Calculated properties

monoclinic Ga₆P₅As in Cm, #8 by GFN1-xTB (tight binding) -> cell volume per atom 22.7 Å^3/atom
tetragonal TaAsP in P4/mmm, #123, periodic 1/1 multilayer by GGA-PBE -> density of states within about 0.4 eV of the Fermi energy 0.435 states/eV per atom
orthorhombic MnFeCo₂ in Immm, #71 by GGA-PBE -> ΔEf 0.06 eV per atom
cubic AlSbO₃ in Pm3̄m, #221 by r²SCAN -> D_calc 6.322 g/cm³, mean nearest-neighbour distance 2.017 Å, cell length a 3.725 Å, average distance from Sb to its 12 nearest neighbors 2.634 Å
tetragonal BaSrTiSnO₆ in P4mm, #99, periodic 1/1 multilayer by rigid-ion Morse (force field) -> cell volume per atom 13.1 Å^3/atom
monoclinic GaAlO₃ in Cm, #8 by revPBE -> ΔEf -2.24 eV per atom
SnSSe, atomically thin sheet by HSEsol -> calculated bandgap 1.60 eV
monoclinic FeRuCo₂Ni₂ in Pm, #6, periodic 1/1 multilayer by LDA -> density of states within about 0.4 eV of the Fermi energy 1.476 states/eV per atom, degree of spin polarisation around EF -21.28 %, maximum atom-resolved spin moment 2.269 Bohr magnetons
MoTe₂, atomically thin sheet, bilayer, one layer rotated by 180°, Te at the hollow site by optB86b-vdW -> conduction band minimum below the vacuum level 3.99 eV
Al2PbGeI2, sheet, two layers, parallel, I over Pb by LDA -> density of states within about 0.2 eV of the Fermi energy 0.342 states/eV per atom
TiVSiGe in Pmmm, 2 + 2 superlattice by r²SCAN -> cell volume per atom 14.4 Å^3/atom
hexagonal Pb₂CSn in P6₃mc, #186 by SevenNet-0 (machine-learned potential) -> ΔEf 0.86 eV per atom
monoclinic SrSO₃ in P2₁/m, #11 by GGA-PBEsol -> electron band mass 1.02 m0
tetragonal BaSrTaSnO₆ in P4mm, #99, periodic 1/1 multilayer by GGA-PBEsol -> density of states within about 0.4 eV of the Fermi energy 0.247 states/eV per atom
trigonal ordered TiMo₀.₅W₀.₅SeS in P3m1, #156, periodic 1/1 multilayer by r²SCAN -> ΔEf -0.67 eV per atom
rhombohedral ordered Sn₀.₅Ge₀.₅Te in R3m, #160, periodic 2/2 multilayer by GGA-PBEsol -> D_calc 6.490 g/cm³, mean nearest-neighbour distance 2.959 Å, cell length a 4.296 Å, lattice parameter c 42.89 Å, average distance from Ge to its 6 nearest neighbors 2.989 Å, average distance from Sn to its 6 nearest neighbors 3.135 Å
Hf2SO in P-6m2 by GGA-PBE -> ΔEf -1.79 eV per atom
MoSTe, atomically thin sheet, parallel-stacked bilayer with Te in the hollow position by HSE -> calculated lowest direct bandgap 0.846 eV
WSeTe, atomically thin sheet by rev-vdW-DF2 (remark: doubtful) -> conduction band minimum below the vacuum level 4.09 eV
RuPtNi2Si2Ge2 in Pm, 1 + 1 superlattice by GGA-PBE (remark: doubtful: the average over energy may be far from the value at the Fermi level itself, and can even change the other way) -> density of states within about 0.4 eV of the Fermi energy 0.349 states/eV per atom
monoclinic Cu₄CoNiSn₂ in C2/m, #12, periodic 2/2 multilayer by GGA-PBEsol (remark: doubtful) -> total magnetic moment per atom 0.04 μB per atom
orthorhombic MnFeCoNi in Pmmn, #59, periodic 1/1 multilayer by GGA-PBE -> ΔEf 0.06 eV per atom
ordered In₀.₅Ga₀.₅Te, atomically thin sheet, 180°-twisted bilayer, Te-on-Te stacking by SCAN -> calculated bandgap 1.25 eV
WSe₂, atomically thin sheet by HSE06@PBE -> calculated bandgap 2.19 eV
C, sheet by r2SCAN+rVV10 (remark: doubtful) -> work function 4.27 eV
WS₂, atomically thin sheet by r²SCAN -> calculated lowest direct bandgap 1.967 eV
α-CsSnI3 in Pm-3m by BLYP -> calculated bandgap 0.86 eV
TiNiCo2Si2 in P21/c, 2 + 2 superlattice by GGA-PBEsol -> cell volume per atom 11.8 Å^3/atom
SbNbC₂, atomically thin sheet, bilayer, 180° twist, Sb on top of Nb by PBE+D3(BJ) -> cell length a 3.418 Å, mean nearest-neighbour distance 2.102 Å, vertical height h between the lowest and highest atoms 9.735 Å, center-to-center interlayer distance 6.104 Å
calcite-type GaBO₃ in R3̄c, #167 by GGA-PBEsol (remark: doubtful) -> harmonic average of the effective mass of holes over crystal directions 1.374 m0
ZnCdSeTe in Pmm2, 1 + 1 superlattice by B3LYP -> calculated bandgap 1.77 eV
PtSe2, sheet by PBE+D3(BJ) -> calculated bandgap 1.35 eV